DFT results

transition-state theory on optB88-vdW//r²SCAN+rVV10 run on bare Cu(100), bis(ethylcyclopentadienyl)ruthenium adsorbed on a full inhibitor layer of aniline (bound by aniline → C6H6N* + ½ H2; 3.9 per nm²), 1.01 nm² cell, gas at 10 Pa (remark: not checked against measurements; crowded by its periodic images; with estimated vibrations) finished: log10 of the equilibrium fractional coverage by the intact molecule, ignoring reactions (250 °C) = -4.8
transition-state theory on rev-vdW-DF2//r²SCAN+rVV10 run on amorphous MoO3 with an OH density of 4.1 nm⁻², as a model of native Mo oxide, MoCl5 adsorbed on a full inhibitor layer of (dimethylamino)trimethylsilane (bound by SiMe3(NMe2) + H* → SiC3H9* + C2H7N; 2.7 per nm²), lateral cell area 1.46 nm², under 10 Pa of gas (remark: not checked against measurements; a surface atom is drawn up, over an unknown barrier; one patch of a glass that a learned potential made; with estimated vibrations) finished: log10 of the equilibrium fractional coverage by the intact molecule, ignoring reactions (400 °C) = -9.9
transition-state theory on rev-vdW-DF2//r²SCAN+rVV10 run on amorphous WO3 with 4.1 OH/nm² (model of the native oxide on W), MoCl5 adsorbed on a full inhibitor layer of trimethoxy(propyl)silane (bound by Si(nPr)(OMe)3 + H* → SiC5H13O2* + CH4O; 2.0 per nm²), lateral cell area 1.46 nm², under 10 Pa of gas (remark: not checked against measurements; one patch of a glass that a learned potential made; with estimated vibrations) finished: log10 of the equilibrium fractional coverage by the intact molecule, ignoring reactions (400 °C) = -9.8
transition-state theory on optB88-vdW//r²SCAN+rVV10 run on bare cubic TaN(100), distorted, HfCl4 adsorbed on a full inhibitor layer of acetic acid (bound by AcOH → C2H3O2* + ½ H2; 5.2 per nm²), lateral cell area 1.54 nm², under 10 Pa of gas (remark: not checked against measurements; its electronic state is in doubt; the ideal slab's distortion is peculiar to this cell; with estimated vibrations) finished: log10 of the equilibrium fractional coverage by the intact molecule, ignoring reactions (250 °C) = -9.2
transition-state theory on r²SCAN+rVV10 run on methylated amorphous SiO2 as a model for SiOCH, with 2.8 Si–CH3 nm⁻² and 1.4 OH nm⁻², Co(CO)3(NO) adsorbed on a full inhibitor layer of (dimethylamino)trimethylsilane (bound by SiMe3(NMe2) + H* → SiC3H9* + C2H7N; 0.7 per nm²), lateral cell area 1.45 nm², under 10 Pa of gas (remark: not checked against measurements; one patch of a glass that a learned potential made; the slab may have a lower form; with estimated vibrations) finished: log10 of the equilibrium fractional coverage by the intact molecule, ignoring reactions (250 °C) = -8.3
transition-state theory on r²SCAN+rVV10 run on amorphous HfO2 with 6.7 OH per nm², ZrCl4 adsorbed on a full inhibitor layer of butanethiol (bound by BuSH + OH* → C4H9S* + H2O; 3.3 per nm²), less one molecule per cell,, 1.19 nm² cell, gas at 10 Pa (remark: not checked against measurements; one patch of a glass that a learned potential made; with estimated vibrations) finished: log10 of the equilibrium fractional coverage by the intact molecule, ignoring reactions (250 °C) = 0.0
transition-state theory on rev-vdW-DF2//r²SCAN+rVV10 run on clean TiN (100) facet, tricarbonyl(1,3-cyclohexadiene)ruthenium adsorbed on a full inhibitor layer of trimethoxy(propyl)silane (bound by Si(nPr)(OMe)3 → SiC5H13O2* + CH3O*; 1.7 per nm²), less one molecule per cell,, lateral cell area 1.78 nm², under 10 Pa of gas (remark: not checked against measurements; with estimated vibrations) finished: log10 of the equilibrium fractional coverage by the intact molecule, ignoring reactions (250 °C) = -9.3
transition-state theory on r²SCAN+rVV10 run on Si(100)-(2×1), with one H on each dimer atom, carrying the product of Mo(PhEt)2 → Mo(PhEt)* + PhEt (with further changes of bonds), H2 adsorbed, 1.18 nm² cell, gas at 10 Pa (remark: not checked against measurements; the precursor's own reaction is doubtful) finished: log10 of the equilibrium fractional coverage by the intact molecule, ignoring reactions (250 °C) = -8.3
transition-state theory on r²SCAN+rVV10 run on bare Mo(110), Mo(CO)6 adsorbed on a full inhibitor layer of iodoethane (bound by EtI → C2H5* + I*; 2.6 per nm²), less one molecule per cell,, 1.54 nm² cell, gas at 10 Pa (remark: not checked against measurements; it binds more strongly between the inhibitors; with estimated vibrations) finished: log10 of the equilibrium fractional coverage by the intact molecule, ignoring reactions (250 °C) = -8.9
transition-state theory on rev-vdW-DF2//r²SCAN+rVV10 run on wurtzite CoO(0001) with 5.7 bridging OH per nm² (a model of cobalt's native oxide), HfCl4 adsorbed on a full inhibitor layer of (dimethylamino)trimethylsilane (bound by SiMe3(NMe2) + H* → SiC3H9* + C2H7N; 2.8 per nm²), 1.40 nm² cell, gas at 10 Pa (remark: not checked against measurements; this method nearly closes the oxide's gap; with estimated vibrations) finished: log10 of the equilibrium fractional coverage by the intact molecule, ignoring reactions (250 °C) = -10.7
transition-state theory on r²SCAN+rVV10 run on bare CoSi2(111) slab with a Si-Co-Si top trilayer, HfCl4 adsorbed on a full inhibitor layer of (dimethylamino)trimethylsilane (bound by SiMe3(NMe2) → SiC5H14N* + H*; 2.7 per nm²), lateral cell area 1.10 nm², under 10 Pa of gas (remark: not checked against measurements; with estimated vibrations) finished: log10 of the equilibrium fractional coverage by the intact molecule, ignoring reactions (250 °C) = -10.0
transition-state theory on optB88-vdW//r²SCAN+rVV10 run on Ru (0001), bare, trihydrido(trimethylamine)aluminium adsorbed on a full inhibitor layer of butanethiol (bound by BuSH → C4H9S* + ½ H2; 5.7 per nm²), lateral cell area 1.57 nm², under 10 Pa of gas (remark: not checked against measurements; with estimated vibrations) finished: log10 of the equilibrium fractional coverage by the intact molecule, ignoring reactions (250 °C) = -9.0
transition-state theory on optB88-vdW//r²SCAN+rVV10 run on W (110), bare, MoCl5 adsorbed on a full inhibitor layer of (3-aminopropyl)triethoxysilane (bound by APTES → SiC7H18NO2* + C2H5O*; 1.3 per nm²), less one molecule per cell,, lateral cell area 1.48 nm², under 10 Pa of gas (remark: not checked against measurements; its electronic state is in doubt; with estimated vibrations) finished: log10 of the equilibrium fractional coverage by the intact molecule, ignoring reactions (400 °C) = 0.0
transition-state theory on rev-vdW-DF2//r²SCAN+rVV10 run on amorphous Si3N4, surface groups: 4.3 NH2/nm² + 4.3 NH/nm², H2O adsorbed on a full inhibitor layer of 1,2,4-triazole (bound by triazole + NH2* → C2H2N3* + NH3; 3.4 per nm²), lateral cell area 1.16 nm², under 10 Pa of gas (remark: r2SCAN+rVV10 missed its lab check on layers' densities and losses; one patch of a glass that a learned potential made; the slab has a lower form) finished: log10 of the equilibrium fractional coverage by the intact molecule, ignoring reactions (250 °C) = -6.0
transition-state theory on optB88-vdW//r²SCAN+rVV10 run on amorphous Al2O3 with 7.2 F per nm², MoCl5 adsorbed, 1.11 nm² cell, gas at 10 Pa (remark: not checked against measurements; includes a rearrangement of the surface; one patch of a glass that a learned potential made; the adsorbed molecule has a nearly broken bond; the slab has a lower form) finished: log10 of the equilibrium fractional coverage by the intact molecule, ignoring reactions (250 °C) = 0.0
transition-state theory on optB88-vdW//r²SCAN+rVV10 run on AlN(0001), with NH2 on three in four of the top Al atoms and NH3 on the rest, carrying the product of Mo(cht)(CO)3 → Mo(cht)(CO)2* + CO, H2 adsorbed, 1.00 nm² cell, gas at 10 Pa (remark: not checked against measurements; the polar slab has an unscreened field) finished: log10 of the equilibrium fractional coverage by the intact molecule, ignoring reactions (250 °C) = -6.8
transition-state theory on rev-vdW-DF2//r²SCAN+rVV10 run on amorphous Ta2O5 with 4.7 OH per nm², carrying the product of O-H* + Mo(NMe2)4 → O-Mo(NMe2)3* + HNMe2 (with further changes of bonds), H2 adsorbed, 1.27 nm² cell, gas at 10 Pa (remark: not checked against measurements; one patch of a glass that a learned potential made; the precursor's own reaction is doubtful; the slab has a lower form) finished: log10 of the equilibrium fractional coverage by the intact molecule, ignoring reactions (250 °C) = -7.8
transition-state theory on rev-vdW-DF2//r²SCAN+rVV10 run on clean NiAl (110) facet, tricarbonyl(trimethylenemethane)ruthenium adsorbed, lateral cell area 0.92 nm², under 10 Pa of gas (remark: not checked against measurements; the adsorbed molecule has a nearly broken bond) finished: log10 of the equilibrium fractional coverage by the intact molecule, ignoring reactions (250 °C) = -3.5
transition-state theory on ωB97M-V//r²SCAN+rVV10 run on amorphous Si2N2O with 1.7 NH2, 3.4 OH and 3.4 NH per nm², bis(ethylcyclopentadienyl)ruthenium adsorbed on a full inhibitor layer of (dimethylamino)trimethylsilane (bound by SiMe3(NMe2) + H* → SiC3H9* + C2H7N; 2.5 per nm²), 1.18 nm² cell, gas at 10 Pa (remark: not checked against measurements; one patch of a glass that a learned potential made; the slab has a lower form; with estimated vibrations) finished: log10 of the equilibrium fractional coverage by the intact molecule, ignoring reactions (250 °C) = -7.6
transition-state theory on r²SCAN+rVV10 run on rutile SnO2(110) with 4.7 nm⁻² terminal OH and 4.7 nm⁻² bridging OH, tricarbonyl(2,3-dimethylbutadiene)ruthenium adsorbed, lateral cell area 1.29 nm², under 10 Pa of gas (remark: not checked against measurements; sensitive to the slab's thickness) finished: log10 of the equilibrium fractional coverage by the intact molecule, ignoring reactions (250 °C) = -8.2
transition-state theory on optB88-vdW//r²SCAN+rVV10 run on bare (010) surface plane of NiSi (Pnma indexing, shortest cell edge along b), Mo(CO)6 adsorbed, lateral cell area 1.13 nm², under 10 Pa of gas (remark: not checked against measurements; the slab has a lower form) finished: log10 of the equilibrium fractional coverage by the intact molecule, ignoring reactions (250 °C) = -5.6
transition-state theory on rev-vdW-DF2//r²SCAN+rVV10 run on bare Pt(111), tricarbonyl(trimethylenemethane)ruthenium adsorbed on a full inhibitor layer of pyridine (bound by pyridine → C5H4N* + ½ H2; 4.2 per nm²), less one molecule per cell,, 1.67 nm² cell, gas at 10 Pa (remark: not checked against measurements; it binds more strongly between the inhibitors; with estimated vibrations) finished: log10 of the equilibrium fractional coverage by the intact molecule, ignoring reactions (250 °C) = -10.0
transition-state theory on optB88-vdW//r²SCAN+rVV10 run on bare WC(0001) with an outermost W layer, MoF6 adsorbed, lateral cell area 0.88 nm², under 10 Pa of gas (remark: not checked against measurements) finished: log10 of the equilibrium fractional coverage by the intact molecule, ignoring reactions (250 °C) = 0.0
transition-state theory on r²SCAN+rVV10 run on H/Ge(100)-(2×1) at one H per dimer atom, (tert-butyl)phosphine adsorbed, lateral cell area 1.28 nm², under 10 Pa of gas (remark: not checked against measurements) finished: log10 of the equilibrium fractional coverage by the intact molecule, ignoring reactions (250 °C) = -9.5
transition-state theory on r²SCAN+rVV10 run on Rh (111), bare, MoO2Cl2 adsorbed on a full inhibitor layer of butanethiol (bound by BuSH → C4H9S* + ½ H2; 7.0 per nm²), lateral cell area 0.99 nm², under 10 Pa of gas (remark: not checked against measurements; r2SCAN+rVV10's magnetism here may be an artefact; with estimated vibrations) finished: log10 of the equilibrium fractional coverage by the intact molecule, ignoring reactions (400 °C) = -9.3
transition-state theory on optB88-vdW//r²SCAN+rVV10 run on Co (0001), bare, H2 adsorbed on a full inhibitor layer of acetylacetone (enol) (bound by Hacac → C5H7O2* + ½ H2; 2.7 per nm²), lateral cell area 1.47 nm², under 10 Pa of gas (remark: r2SCAN+rVV10 missed its lab check on layers' densities and losses) finished: log10 of the equilibrium fractional coverage by the intact molecule, ignoring reactions (250 °C) = -7.8